At the GGA-PBEsol level, ordered Ge0.5Si0.5O2 [C2/m, no. 12] (under 6 GPa pressure) shows a maximum distance from O to its first-shell neighbors of 1.905 angstrom and a volume strain ε_V of -2.216 %.

According to GGA-PBE, ZnAg2O2 [P21/c, no. 14] (biaxial ε_∥ = -2%, (100) plane) has a maximum distance from O to its first-shell neighbors of 2.266 angstrom and a strain perpendicular to the (100) plane of 3.436 %.

At the GGA-PBEsol level, α-LiBO2 (under uniaxial strain of -2.25% in the [001] direction) shows a maximum distance from O to its first-shell neighbors of 1.413 angstrom and a mean transverse normal strain of 0.069 %.

At the GGA-PBEsol level, HfZrSiO6 [P2, no. 3] (under 1 GPa pressure) shows a maximum distance from O to its first-shell neighbors of 1.943 angstrom and a volume strain ε_V of -1.190 %.

According to GGA-PBEsol, Al4SrO7 [C2/c, no. 15] (under uniaxial strain of -1.2% in the [100] direction) has a maximum distance from O to its first-shell neighbors of 1.815 angstrom and a mean transverse normal strain of 0.330 %.

At the GGA-PBE level, VTi3O8 [Immm, no. 71] (under uniaxial strain of -1% in the [010] direction) shows a maximum distance from O to its first-shell neighbors of 2.001 angstrom and a mean transverse normal strain of 0.140 %.

At the DFT-LDA level, GeSi2O6 [C222, no. 21] (under uniaxial strain of +1.5% in the [001] direction) shows a maximum distance from O to its first-shell neighbors of 1.721 angstrom and a mean transverse normal strain of -0.668 %.

According to GGA-PBE, M'-TaYO4 [P2/c, no. 13] (under uniaxial strain of +1% in the [010] direction) has a maximum distance from O to its first-shell neighbors of 2.001 angstrom and a mean transverse normal strain of -0.185 %.

According to GGA-PBEsol, m-HfO2 (under 9 GPa pressure) has a maximum distance from O to its first-shell neighbors of 2.172 angstrom and a volume strain ε_V of -5.029 %.

At the GGA-PBEsol level, GaFe2O4 [Imma, no. 74] shows a maximum distance from O to its first-shell neighbors of 2.039 angstrom.

According to r2SCAN meta-GGA, ordered Mg0.25Zn0.75O [Amm2, no. 38] (under uniaxial strain of -0.8% in the [010] direction) has a maximum distance from O to its first-shell neighbors of 1.985 angstrom and a mean transverse normal strain of 0.299 %.

According to GGA-PBEsol, Ba3ZrTi2O9 [Pmm2] has a maximum distance from O to its first-shell neighbors of 2.125 angstrom.

At the GGA-PBEsol level, double perovskite TaLa2LiO6 (biaxial ε_∥ = +1%, (001) plane) shows a maximum distance from O to its first-shell neighbors of 2.458 angstrom and a strain perpendicular to the (001) plane of -0.913 %.

At the GGA-PBEsol level, CoMgO2 [Pmc21, no. 26] (biaxial ε_∥ = -1.5%, (001) plane) shows a maximum distance from O to its first-shell neighbors of 1.978 angstrom and a strain perpendicular to the (001) plane of 1.700 %.

At the GGA-PBE level, RuWO4 [Cmmm, no. 65] (biaxial ε_∥ = -3%, (010) plane) shows a maximum distance from O to its first-shell neighbors of 2.026 angstrom and a strain perpendicular to the (010) plane of 1.162 %.

According to GGA-PBEsol, ordered Si0.25Ge0.75O2 [Immm, no. 71] (biaxial ε_∥ = -1.5%, (001) plane) has a maximum distance from O to its first-shell neighbors of 1.929 angstrom and a strain perpendicular to the (001) plane of 0.484 %.